First-principles data

| Crystal | System | Theory | Remark | Bader charge of Al (ground state) [e] | Bader charge of Al (with the core hole, counting its charge) [e] |
|---|---|---|---|---|---|
| surface-hydroxylated (0001) α-Al2O3 (areal density of bridging OH = 15.3 nm⁻²) | surface Al atom (bonded to 5 O; 1.4 Å below the adsorbate-free surface's top heavy atom) beside intact adsorbed MoOCl4, coverage 0.73 per nm² | r2SCAN on r2SCAN+rVV10 geometries | a bond of the surface opens | 2.50 | 2.96 |